{"formula": "InScO3", "sg": "C2/m", "case": "(100) surface, 5.7 Å film", "xc": "DFT-LDA", "electron affinity (EA) [eV]": 4.37}